First-principles data

HSE06 hybrid DFT predicts that In-on-Hf substitutional defect near the amorphous HfO₂/amorphous In₂O₃ heterointerface (5.4 Å from interface 1 in a-HfO₂, coordinated by 7 O) (remark: one site in one model; this method missed its lab check) has a Fermi contact coupling of 17O at the atom carrying the most spin, charge state 0 of -54.4 MHz.
HSE06 hybrid DFT gives Zn on Hf's site near the interface of amorphous HfO2 on amorphous InGa3Zn2O8 (0.9 Å into the amorphous HfO2 from interface 2, at a site bonded to 6 O) (remark: one site in one model; this method missed its lab check) a Fermi contact coupling of 17O at the atom carrying the most spin, charge state +1 of -50.6 MHz.
HSE06 hybrid DFT gives an extra oxygen atom in an interstitial position near the boundary between Al₂O₃ (amorphous) and In₂O₃(001) (bixbyite) (in a-Al₂O₃ 2.7 Å from interface 2, nearest neighbours 1 Al + 1 In + 1 O when q = +2, 2 Al + 2 In when q = -2) (remark: one site in one model; its depth differs with its charge; this method missed its lab check) a Fermi contact coupling of 17O at the atom carrying the most spin, charge state +1 of -53.2 MHz.
HSE06 hybrid DFT predicts that near-interfacial O_i defect in an a-HfO₂/a-InGaZnO₄ stack (located 0.7 Å inside the amorphous InGaZnO₄ layer from interface 1, coordinated by 1 In + 1 O at charge +1 and by 1 Ga + 1 In + 1 Zn at charge -2) (remark: one site in one model; this method missed its lab check) has a Fermi contact coupling of 17O at the atom carrying the most spin, charge state +1 of -45.2 MHz.
HSE06 hybrid DFT predicts that F-decorated O vacancy near the interface of amorphous ZrO₂ on amorphous Al₂O₃ (0.1 Å from interface 1 on the amorphous Al₂O₃ side) (remark: one site in one model; this method missed its lab check) has a Fermi contact coupling of 17O at the atom carrying the most spin, charge state +2 of -71.9 MHz.
HSE06 hybrid DFT predicts that O_i near the SiO₂/Si-strained Si₀.₇₅Ge₀.₂₅(001) interface (2.4 Å from interface 1 in a-SiO₂, bonded to 2 Si for q = 0 and to 2 Si for q = -2) (remark: one site in one model; the defect moves or rebonds away from this site; its depth differs with its charge; this method missed its lab check) has a Fermi contact coupling of 17O at the atom carrying the most spin, charge state -1 of -42.5 MHz.
HSE06 hybrid DFT gives an O dangling bond (backed by one Si) near the interface of SiO2 on 3C-SiC(001) (3.6 Å into the amorphous SiO2 from interface 1) (remark: one site in one model; this method missed its lab check) a Fermi contact coupling of 17O at the atom carrying the most spin, charge state 0 of -34.0 MHz.
HSE06 hybrid DFT gives In on Hf's site near the interface of amorphous HfO2 on amorphous InGaZn4O7 (1.1 Å into the amorphous HfO2 from interface 2, at a site bonded to 6 O) (remark: one site in one model; this method missed its lab check) a Fermi contact coupling of 17O at the atom carrying the most spin, charge state 0 of -64.0 MHz.